Calculated properties

| Formula | System | Method | Computed Eg [eV] | lab value |
|---|---|---|---|---|
| orthorhombic TlBr | 2D form, 1L | HSE06 | 3.86 | bulk TlBr (CsCl type, Pm-3m): band gap = 2.68 eV |